First-principles data

Formula & System & Theory & Remark & Isotropic component of the ⁹¹Zr hyperfine tensor [MHz] \\
\hline
baddeleyite (zirconium(IV) oxide) & substitutional Cl impurity at the O site complexed with a substitutional Nb impurity at the Zr site, charge +1, spin 1/2, on the O site with 3 Zr at a mean 2.09 Å, about C1 symmetry, nucleus: Zr with 7 O at 2.05 to 2.26 Å, 3.48 Å from the atom with the most spin & PBEsol on HSE06 geometries & hardly checked against measurements for such a metal; the isotropic part is numerically unsure by about 3 MHz; the isotropic part lacks core polarization & -7.13 \\